First-principles data

InGaZnO$_4$ in a low-density amorphous state at 5.24 g/cm³, Ga atom (with a share of the trapped electrons; neighbours O at 1.85, 1.96 and 2.06 Å; nearest metal Zn at 2.41 Å; 1.71 Å from the defect) at an O vacancy (charge 0; the missing O was bonded to 2 Ga and 1 Zn; nearest metals Ga at 1.7 Å, Ga at 1.8 Å, Zn at 1.9 Å, Zn at 2.9 Å and Zn at 3.6 Å) by LAK on r²SCAN geometries (remark: such values missed their lab check; a learned potential made the glass) -> gallium-71 quadrupolar coupling C_Q -34.2 MHz, electric-field-gradient (EFG) asymmetry η 0.56
a-SiO$_2$ with Si-CH$_3$ species at an areal density of 4.1 nm⁻², etch step (*O)2Si(CH3)2 + HF(g) → (*O)SiF(CH3)2 + *OH (HF breaking the Si-O back bond), Si site with initial bond lengths Si-O 1.64, 1.65 Å and Si-C 1.84, 1.85 Å, breaking the 1.65 Å bond, 1.45 nm² cell by HSE06-D3(BJ)//r²SCAN+rVV10 with a ωB97M-V cluster correction (remark: not checked against measurements; may include the release of crowding strain; one patch of a glass that a learned potential made; one site of one small amorphous model) -> relative energy of the product (separated reactants = 0) -0.26 eV